First-principles data

TiSnO4 (I41md) was studied in rigid-ion Morse (force field), where its enthalpy of mixing ΔH<sub>mix</sub> from the P42/mnm end members TiO<sub>2</sub> and SnO<sub>2</sub> equals 10.70 meV atom⁻¹.